Compound & System & Functional & Result \\
\hline
gas-phase abstraction Ru(EtCp)2 + F → Ru(cyclo[C(CHCH3)CHCHCHCH])(EtCp) + HF & - & ωB97X-D3(BJ) & Hirshfeld charge on the Ru in the first product 0.30 e; F-H distance (new bond in the second product) 0.93 Å; F-H Mayer bond order (new bond in the second product) 0.97; Hirshfeld charge on the F in the second product -0.22 e \\
gas-phase abstraction Ru(EtCp)(dmpd) + F → Ru(cyclo[C(CH2CH2)CHCHCHCH])(dmpd) + HF & dmpd: 2,4-dimethylpentadienyl & ωB97X-D3(BJ) & Hirshfeld charge on the Ru in the first product 0.38 e; F-H distance (new bond in the second product) 0.93 Å; F-H Mayer bond order (new bond in the second product) 0.97; Hirshfeld charge on the F in the second product -0.22 e \\
gas-phase abstraction Ru(C2H5)Cp(CO)2 + Br → Ru(CH3CH)Cp(CO)2 + HBr & - & ωB97X-D3(BJ) & Hirshfeld charge on the Ru in the first product 0.33 e; Br-H distance (new bond in the second product) 1.42 Å; Br-H Mayer bond order (new bond in the second product) 0.99; Hirshfeld charge on the Br in the second product -0.10 e \\